Crystal & Space group & System & Functional & Result & experiment \\
\hline
Mg$_3$Fe$_2$O$_4$(OH)$_4$ & P-3m1 & - & HSE06+D3 & calculated smallest direct gap 3.57 eV; calculated density 3.40 g/cc & - \\
Y$_5$Mg$_3$H$_6$ & P4mm & - & r²SCAN & calculated band-gap energy 0.00 eV & - \\
Ba$_2$GeS$_4$ & Pnma & - & r2SCANh & calculated band-gap energy 3.43 eV & - \\
CsPdMoF6 & Imma & - & r²SCAN & ΔE$_f$ -2.35 eV per atom & - \\
Rb$_2$Ag$_4$S$_3$ & C2/m & - & r²SCAN & reaction energy for loss of sulfur as a solid 0.65 eV per atom; relative mass loss Δm/m$_0$ for the first S removal step 4.6 % & - \\
CsYMnS$_3$ & Cmcm & - & r2SCAN+rVV10 & ΔE$_f$ -1.84 eV per atom & - \\
Rb2PdS6 & I4/m & - & r2SCAN+rVV10 & calculated density 3.01 g/cc; decomposition energy (negative if stable) 31 meV per atom; energy of cohesion 3.38 eV per atom & - \\
OsO2 & P21/c & - & r²SCAN & calculated density 11.53 g/cc; decomposition energy (negative if stable) 15 meV per atom; energy of cohesion 5.63 eV per atom; DOS at the Fermi level 0.25 per eV per atom & OsO2 (P42/mnm): density 11.37 g/cm³ (single crystal), cohesive energy 5.47 eV per atom (heats of formation) \\
CsAu$_3$S$_2$ & P-3m1 & gap: HSE06, wavelength: 1550, thickness: 500 & r2SCAN+rVV10 with independent particles and HSE06's gap, at long wavelengths & long-wavelength refractive index (IPA) 2.44; IPA birefringence Δn(0) in the static limit 0.226 & - \\
Ti$_2$CrH$_6$ & P-3m1 & - & GGA-PBE & maximum atomic magnetic moment μ$_{max}$ 1.22 μ_B; μ_0M_s 0.00 T; magnitude of the spin polarisation P at the Fermi energy 0.0 %; ferromagnetic stabilization energy relative to the lowest competing magnetic order -48 meV per magnetic atom & - \\
YbNiH$_3$ & Pm-3m & - & r²SCAN & calculated density 9.20 g/cc; energy of cohesion 3.28 eV per atom; DOS at the Fermi level 0.43 per eV per atom & - \\
Sr$_3$Ni & Pnma & - & r²SCAN & calculated band-gap energy 0.00 eV & - \\
rhombohedral MnSr3AsF5 & R3m & - & r²SCAN & net spin moment 0.00 μB per atom & - \\
IrTeCl & C2/m & - & HSE & calculated band-gap energy 1.74 eV & - \\
LiReMn$_2$H$_6$ & Fm-3m & - & r2SCAN+rVV10 & calculated smallest direct gap 2.29 eV & - \\
Ba$_3$Au$_2$O$_6$ & C2/m & - & DD-r2SCANH with spin-orbit coupling & calculated band-gap energy 3.87 eV & - \\